trigonal Ti-Ni-Zn compound Ti₂Ni₃Zn (P3̄m1)
functional: r²SCAN
mean Bader basin volume (Ti): 9.6 Å³
mean Bader basin volume (Ni): 14.8 Å³
mean Bader basin volume (Zn): 12.7 Å³